Calculated properties

When Sc6Pt4AlGa (C2/m) is calculated with GAM, the DOS within ~0.4 eV of E_F is 0.631 states/eV per atom.
When aluminum replacing indium (AlIn) in ScIn2Hf4N7 (C2/m) (1/4 substitution) is calculated with r²SCAN+SOC, the DOS within ~0.4 eV of E_F is 0.159 states/eV per atom.